Crystal, Space group, Case, Theory, Remark, Result
D019 Mg3Al, -, -, r²SCAN, -, max. Γ phonon freq. (computed cell) 290.9 1/cm
ScSbGa2YN5, Imm2, -, PET-OMAD-S (machine-learned potential), -, max. Γ phonon freq. (computed cell) 619.2 1/cm
Ge2SeS, -, two-dimensional structure, PBE, -, max. Γ phonon freq. (computed cell) 308.9 1/cm; mixing energy relative to isostructural GeSe and GeS sheets 4.530 meV/atom
tetragonal SrCaTiSnO6, "I-4, no. 82", -, PBE, -, max. Γ phonon freq. (computed cell) 755.4 1/cm
cubic Zn4Se3S, "P-43m, no. 215", -, PBE, -, "max. Γ phonon freq. (computed cell) 268.8 1/cm; energy of mixing ΔE_mix (reference states: ZnS and ZnSe, both in space group F-43m) 7.342 meV/atom"
Hf2ZrTiO8, P-42m, -, PBE, -, "max. Γ phonon freq. (computed cell) 716.9 1/cm; energy of mixing ΔE_mix (reference states: Zr3TiO8 and Hf3TiO8, both in space group P-43m) 0.476 meV/atom"
SiGeO4, C2221, -, PBE, -, max. Γ phonon freq. (computed cell) 1057 1/cm
tetragonal BaSr3Sc2Nb2O12, "P4mm, no. 99", -, MACE-MPA-0 (machine-learned potential), -, max. Γ phonon freq. (computed cell) 806.6 1/cm
tetragonal BaSrAlNbO6, "I4/mmm, no. 139", -, SevenNet-l3i5 (machine-learned potential), -, max. Γ phonon freq. (computed cell) 850.8 1/cm
cubic mercuric telluride, "F-43m, no. 216", -, LDA, -, max. Γ phonon freq. (computed cell) 152.2 1/cm
monoclinic BaBi2Cl8, "C2/m, no. 12", -, PET-OMat-S (machine-learned potential), -, max. Γ phonon freq. (computed cell) 236.5 1/cm
monoclinic Sc2Zn2AlInO8, "Cm, no. 8", -, SevenNet-l3i5 (machine-learned potential), -, max. Γ phonon freq. (computed cell) 702.2 1/cm
zinc-blende cadmium(II) telluride, -, -, PBEsol, -, max. Γ phonon freq. (computed cell) 148.7 1/cm
scheelite-type zirconium orthosilicate, -, -, rigid-ion Morse (force field), -, max. Γ phonon freq. (computed cell) 919.5 1/cm
rhombohedral Na2ZrMoO6, "R3, no. 146", -, PBE, -, max. Γ phonon freq. (computed cell) 859.5 1/cm
orthorhombic Cs2PbSnIBr5, "Pmmm, no. 47", -, SevenNet-l3i5 (machine-learned potential), -, max. Γ phonon freq. (computed cell) 143.2 1/cm
monoclinic InGa2AlP4, "Pm, no. 6", -, GFN1-xTB (tight binding), -, max. Γ phonon freq. (computed cell) 375.9 1/cm
TaTe4, P4/mcc, -, SevenNet-0 (machine-learned potential), -, max. Γ phonon freq. (computed cell) 122.5 1/cm
normal spinel magnesium aluminum oxide, -, -, SevenNet-0 (machine-learned potential), -, max. Γ phonon freq. (computed cell) 725.6 1/cm
Sr2HfZrS2O4, I4/m, -, MACE-MPA-0 (machine-learned potential), -, max. Γ phonon freq. (computed cell) 653.1 1/cm
orthorhombic Si3C, "Fmm2, no. 42", -, GFN1-xTB (tight binding), doubtful: it relaxed to a cell whose proportions differ from the given one's by over 8%, max. Γ phonon freq. (computed cell) 593.5 1/cm; ΔH_mix from the I4/mmm end members Si and C 141.4 meV/atom
monoclinic LiSbSeS, "Pm, no. 6", -, PET-OMat-S (machine-learned potential), -, max. Γ phonon freq. (computed cell) 343.5 1/cm
tetragonal ZrTiSi2O8, "P-4m2, no. 115", -, PBEsol, -, "max. Γ phonon freq. (computed cell) 1130 1/cm; energy of mixing ΔE_mix (reference states: TiSiO4 and ZrSiO4, both in space group F-43m) 4.440 meV/atom"
tetragonal HfZrTi2O8, "I-4, no. 82", -, PBEsol, -, max. Γ phonon freq. (computed cell) 766.7 1/cm
rock-salt lithium chloride, "Fm-3m, no. 225", -, PET-MAD-S 1.6+D3(BJ) (machine-learned potential), -, max. Γ phonon freq. (computed cell) 247.6 1/cm
cubic Al3GaSb4, "P-43m, no. 215", -, SevenNet-l3i5 (machine-learned potential), -, "max. Γ phonon freq. (computed cell) 273.4 1/cm; energy of mixing ΔE_mix (reference states: GaSb and AlSb, both in space group F-43m) 0.298 meV/atom"
Al3As2P, I-4m2, -, PET-MAD-S 1.6+D3(BJ) (machine-learned potential), -, max. Γ phonon freq. (computed cell) 435.4 1/cm
tetragonal CuAgGa2Se4, "I-4, no. 82", -, PBEsol, -, "max. Γ phonon freq. (computed cell) 245.8 1/cm; energy of mixing ΔE_mix (reference states: AgGaSe2 and CuGaSe2, both in space group I-42d) 8.109 meV/atom"
BaCaHfZrO6, I-4, -, MACE-MPA-0 (machine-learned potential), -, max. Γ phonon freq. (computed cell) 758.5 1/cm
Ta2GaAg5, P-4m2, -, MACE-MPA-0 (machine-learned potential), -, max. Γ phonon freq. (computed cell) 177.8 1/cm
Ta3PtS8, -, two-dimensional structure, PET-OMAD-S (machine-learned potential), -, max. Γ phonon freq. (computed cell) 353.3 1/cm
monoclinic Al6S7, "P2_1/m, no. 11", -, PET-OMat-S (machine-learned potential), -, max. Γ phonon freq. (computed cell) 462.1 1/cm